Computed values

According to HSE06 on r²SCAN geometries, an O atom (bonded to 1 Ga and 3 Zn; 3.84 Å from the defect) at an O vacancy holding two H (charge +2; as one H on metal and a hydroxyl; the missing O was bonded to 4 Zn; nearest metals Zn at 1.9 Å, Zn at 2.0 Å, Zn at 2.4 Å, Zn at 2.7 Å and Zn at 3.5 Å) in Ga-Zn-O in the amorphous phase (Ga:Zn at. ratio 1:5) (remark: such values missed their lab check; a learned potential made the glass) has a C_Q(¹⁷O) of 2.57 MHz.

According to HSE06 on r²SCAN geometries, an O atom (bonded to 3 Ga; 2.86 Å from the defect) at an O vacancy (charge 0; the missing O was bonded to 3 Ga; nearest metals Ga at 1.6 Å, Ga at 1.7 Å, Ga at 1.8 Å, Ga at 3.2 Å and Ga at 3.4 Å) in Ga2O3 in the amorphous state (remark: such values missed their lab check; a learned potential made the glass) has a C_Q(¹⁷O) of 4.43 MHz.